w-aluminum nitride, Os-on-Al substitution (Os_Al), charge -1, spin 1, about C3v symmetry, nucleus: N with 4 Al at 1.88 to 1.90 Å, 3.61 Å from the atom with the most spin, mean of 3 alike by PBEsol on HSE06 geometries => isotropic hyperfine parameter A_iso of ¹⁴N 1.33 MHz, axial part b of the ¹⁴N hyperfine interaction (A∥ = a_iso + 2b) 0.23 MHz, ¹⁴N nuclear quadrupole coupling constant -0.12 MHz, atomic spin population (Voronoi partitioning) 0.013 electrons
wurtzite GaN (P63mc), Be on Ga's site next to a vacancy of Ga, charge -1, spin 3/2, about C1 symmetry, nucleus: N with 3 Ga at 1.92 to 1.93 Å, 3.62 Å from the atom with the most spin, mean of 2 alike by PBEsol on HSE06 geometries => isotropic hyperfine parameter A_iso of ¹⁴N 7.97 MHz, axial part b of the ¹⁴N hyperfine interaction (A∥ = a_iso + 2b) 9.57 MHz, ¹⁴N nuclear quadrupole coupling constant 2.38 MHz, atomic spin population (Voronoi partitioning) 0.642 electrons